Computed values

| Compound | System | Theory | Remark | ZPE-uncorrected reaction energy (electronic energies only) [eV] | Free energy change of the reaction at 200 °C, 1 bar of each gas [eV] | Free energy change of the reaction at 300 °C, 1 bar of each gas [eV] | Free energy change of the reaction at 400 °C, 1 bar of each gas [eV] |
|---|---|---|---|---|---|---|---|
| reaction 2 NiSi(s) + Si2H6(g) → 2 NiSi2(s) + 3 H2(g) | - | r2SCAN+rVV10//rev-vdW-DF2 | not checked against measurements | -0.69 | -1.70 | -1.88 | -2.07 |
| the reaction Pt(CH3)2(CO)2(g) → Pt(s) + 2 CO(g) + 2 CH3(g) | - | RPBE//rev-vdW-DF2 | this method missed its lab check, putting depositions too far uphill | 4.05 | 1.74 | 1.33 | 0.92 |
| reaction Co(Me-amd)2(g) + 2 SiH3CH3(g) → CoSi2(s) + 2 CH3NC(CH3)NCH2(g) + C2H4(g) + 5 H2(g) | Me-amd: N,N'-dimethylacetamidinate | rev-vdW-DF2 | this method missed its lab check, putting depositions too far uphill | 1.71 | -1.62 | -2.18 | -2.76 |
| reaction Pt(CH3)3Cp(g) + 5/2 SiH2Cl2(g) → PtSi(s) + CpH(g) + 3/2 SiCl2(g) + 3/2 C2H4(g) + 5/2 H2(g) + 2 HCl(g) | - | r2SCAN+rVV10//rev-vdW-DF2 | this method missed its lab check, putting depositions too far uphill | 3.16 | -0.34 | -0.98 | -1.61 |
| reaction Ru(CH3)Cp(CO)2(g) + 14 N2O(g) → Ru(s) + 8 CO2(g) + 4 H2(g) + 14 N2(g) | - | r2SCAN+rVV10//rev-vdW-DF2 | this method missed its lab check, putting depositions too far uphill | -33.77 | -42.18 | -43.66 | -45.18 |
| reaction 3 Mo(CO)6(g) + 1/2 Si2H6(g) → Mo3Si(s) + 18 CO(g) + 3/2 H2(g) | - | RPBE//rev-vdW-DF2 | this method missed its lab check, putting depositions too far uphill | 12.34 | 0.59 | -1.64 | -3.84 |
| the reaction Mo(CH2CHCH2)Cp(CO)2(g) + 9 H2O2(g) → Mo(s) + 10 CO2(g) + 14 H2(g) | - | RPBE//rev-vdW-DF2 | this method missed its lab check, putting depositions too far uphill | -24.95 | -35.29 | -36.90 | -38.53 |
| reaction 1/2 [ScCl3]2(g) + 9 Al(CH3)2Cl(g) → Al3Sc(s) + 6 Al(CH3)Cl2(g) + 12 CH3(g) | - | RPBE//rev-vdW-DF2 | this method missed its lab check, putting depositions too far uphill | 21.10 | 15.02 | 13.97 | 12.94 |
| the reaction 20 CuAl2(s) + [Al(N(CH3)2)3]2(g) → 4 Al4C3(s) + 20 CuAl(s) + 6 AlN(s) + 18 H2(g) | - | RPBE//rev-vdW-DF2 | this method missed its lab check, putting depositions too far uphill | -7.73 | -19.67 | -21.30 | -22.96 |
| TaF₅(g) + 13/4 SiH₄(g) → TaSi₂(s) + 5/4 SiF₄(g) + 13/2 H₂(g) | - | rev-vdW-DF2 | this method missed its lab check, putting depositions too far uphill | -2.91 | -4.56 | -4.87 | -5.20 |
| reaction Nb(N(CH3)2)5(g) + 2 SiH3CH3(g) → NbSi2(s) + 5 CH3NCH2(g) + 9/2 H2(g) + 2 CH4(g) | - | RPBE//rev-vdW-DF2 | this method missed its lab check, putting depositions too far uphill | 2.49 | -3.94 | -5.11 | -6.27 |
| reaction Ir(acac)3(g) + 9/2 N2H4(g) → Ir(s) + 9 HCN(g) + 6 CO(g) + 15 H2(g) | acac: acetylacetonate | rev-vdW-DF2 | this method missed its lab check, putting depositions too far uphill | 19.59 | -1.37 | -4.84 | -8.34 |
| the reaction 1/2 [RhCl(PF3)2]2(g) + 1/4 N2H4(g) → Rh(s) + 2 PF3(g) + 1/4 N2(g) + HCl(g) | - | rev-vdW-DF2 | this method missed its lab check, putting depositions too far uphill | 1.00 | -1.10 | -1.48 | -1.85 |
| reaction 2 Ir(s) + B2H6(g) → 2 IrB(s) + 3 H2(g) | - | rev-vdW-DF2 | not checked against measurements | -0.90 | -2.27 | -2.48 | -2.70 |
| the reaction Ru(acac)2(CO)2(g) + 4 [AlH(CH3)2]2(g) → RuAl6(s) + 2 Al(acac)(CH3)2(g) + 2 CO(g) + 4 H2(g) + 12 CH3(g) | acac: acetylacetonate | RPBE//rev-vdW-DF2 | this method missed its lab check, putting depositions too far uphill | 17.72 | 6.65 | 4.64 | 2.65 |
| reaction 6 Al(CH3CH(CH2)CH3)3(g) + Ti(N(CH3)2)2Cl2(g) → TiAl2(s) + 2 Al(CH3CH(CH2)CH3)2(N(CH3)2)(g) + 2 Al(CH3CH(CH2)CH3)2Cl(g) + 5 CH3CH(CH3)CH3(g) + 5 CH3C(CH2)CH3(g) | - | optB88-vdW//rev-vdW-DF2 | this method missed its lab check, putting depositions too far uphill | -0.22 | -5.42 | -6.45 | -7.45 |
| reaction MoCl5(g) + 2 SiCl4(g) + 13/2 H2(g) → MoSi2(s) + 13 HCl(g) | - | optB88-vdW//rev-vdW-DF2 | this method missed its lab check, putting depositions too far uphill | 6.16 | 3.62 | 3.09 | 2.56 |
| reaction 2 NiCp(NO)(g) + SiCl4(g) + 8 H2(g) → Ni2Si(s) + 2 CpH(g) + 4 HCl(g) + 2 NH3(g) + 2 H2O(g) | - | RPBE//rev-vdW-DF2 | this method missed its lab check, putting depositions too far uphill | -4.99 | -4.04 | -4.06 | -4.06 |
| reaction Al(CH3CH(CH2)CH3)3(g) + Ni(EtCp)2(g) → NiAl(s) + 2 cyclo[C(CHCH3)CHCHCHCH](g) + 3 CH3C(CH2)CH3(g) + 5/2 H2(g) | - | optB88-vdW//rev-vdW-DF2 | this method missed its lab check, putting depositions too far uphill | 2.29 | -2.28 | -3.08 | -3.88 |
| reaction Ni(Me-amd)2(g) + Si2H6(g) → NiSi2(s) + HMe-amd(g) + CH3NCCH2(g) + CH2NH(g) + 3 H2(g) | HMe-amd: N,N'-dimethylacetamidine, Me-amd: N,N'-dimethylacetamidinate | r2SCAN+rVV10//rev-vdW-DF2 | this method missed its lab check, putting depositions too far uphill | 0.27 | -2.45 | -2.96 | -3.47 |
| the reaction Ti(CH3CH(CH3)O)4(g) + 9/4 [Al(CH3)2Cl]2(g) → Al3Ti(s) + 3/2 AlCl3(g) + 4 CH3C(CH3)O(g) + 3 CH3CCH(g) + 19/2 H2(g) | - | r2SCAN+rVV10//rev-vdW-DF2 | this method missed its lab check, putting depositions too far uphill | 19.55 | 8.14 | 6.21 | 4.28 |
| the reaction Co(CO)3(NO)(g) → Co(s) + CO2(g) + 2 CO(g) + 1/2 N2(g) | - | optB88-vdW//rev-vdW-DF2 | this method missed its lab check, putting depositions too far uphill | -0.33 | -1.98 | -2.30 | -2.61 |
| reaction 23 TiAl(s) + AlH3(N(CH3)3)(g) → 12 TiAl2(s) + Ti2N(s) + 6 TiH2(s) + 3 TiC(s) | - | r2SCAN+rVV10//rev-vdW-DF2 | this method missed its lab check, putting depositions too far uphill | -15.83 | -14.61 | -14.22 | -13.84 |
| reaction Ru(EtCp)2(g) + SiH3CH3(g) → RuSi(s) + 2 cyclo[C(CHCH3)CHCHCHCH](g) + 1/7 cyclo[C(CCH2)CHCHCHCH](g) + 25/7 H2(g) | - | r2SCAN+rVV10//rev-vdW-DF2 | this method missed its lab check, putting depositions too far uphill | 2.70 | -0.30 | -0.81 | -1.33 |